With WC, we obtain for Sc4Te3Se in Fm-3m (remark: doubtful: it includes the strain energy of another functional's geometry) an energy relative to the Cmmm ordering of 52.31 meV/atom.
Calculations on Ba2AuS2Br in R-3m with DD-RSH-CAM yield a computed E_gap of 4.48 eV.
With LAK, we obtain for Ti2NbSb in No. 40 (remark: doubtful: it includes the strain energy of another functional's geometry) a formation energy per atom of -0.34 eV/atom.
With DFT-PBEsol, we obtain for Ta4N5 in No. 87 (-4.5% [100] uniaxial strain, lateral dimensions fixed) a N(E) within ~0.2 eV of EF of 0.169 states/eV per atom, a strain energy of 49.70 meV/atom and a σ (uniaxial, tension positive) of -34.07 GPa.
With DFT-HSE06, we obtain for carbon diselenide (CSe2) in No. 136 a computed smallest valence-to-conduction band gap at the same k-point of 3.185 eV and a hole effective mass mh* harmonically averaged over directions of 1.489 m₀.
Calculations on Nb6NiPt in Pm-3 with DFT-HSE06 yield a cell volume per atom of 16.6 Å^3/atom.
Calculations on NbCuAl in Imma with DFT-r2SCAN yield a N(E) within ~0.2 eV of EF of 0.481 states/eV per atom.
With vdW-DF2, we obtain for Sc2GeN in No. 194 a N(E) within ~0.2 eV of EF of 0.312 states/eV per atom.
Calculations on Be2SSe in I-42d (-1% biaxial strain in the (100) plane) with DFT-r2SCAN yield a computed E_gap of 3.18 eV.
Calculations on PtAgF4 in No. 12 with vdW-DF-C09 yield a computed E_gap of 0.00 eV.
Calculations on C10H22MnN4O16P4 in P-1 (at 7.5 GPa) with SOGGA (remark: doubtful) yield an effective mass of electrons of 5.74 m₀.
With DFT-HSE06, we obtain for Y2Ru3RhB4C2 in No. 21 (remark: doubtful: the average over energy may be far from the value at the Fermi level itself, and can even change the other way) a N(E) within ~0.4 eV of EF of 0.453 states/eV per atom.